First-principles data

1. Ta(110) in contact with TaN-terminated ε-Fe2N-type Ta2N(11−21): r²SCAN+rVV10 work of separation 4.53 J/m², work of adhesion (at most twice the metal's surface energy) 4.53 J/m², contact angle 54 degrees, spacing 2.27 Å
2. InAs0.125P0.875/In0.5Al0.5As on InP(001): HSE06+SOC electron barrier from the first layer into the second 0.280 eV, hole barrier from the first layer into the second -0.085 eV, calculated first layer's gap 1.234 eV, calculated second layer's gap 1.429 eV